formula & case & method & remark & theoretical mean energy of the second-lowest Sn p level in the gap (above the valence band edge) [eV] & theoretical bottom of the second-lowest Sn p level in the gap (above the valence band edge) [eV] & theoretical top of the second-lowest Sn p level in the gap (above the valence band edge) [eV] & filling of the second-lowest Sn p level in the gap [%] & share on Sn of the second-lowest Sn p level in the gap [%] \\
\hline
cubic SiC (3C, F-43m) with 3.12% of the carbon atoms replaced by tin (1.5×10²¹ cm⁻³) & periodically doped with neutral impurities, r2SCAN cell parameters from before doping, excluding SOC & HSE06 on r2SCAN geometries & not checked against measurements; the valence band edge is ill-defined & 0.950 & 0.950 & 0.950 & 100 & 32 \\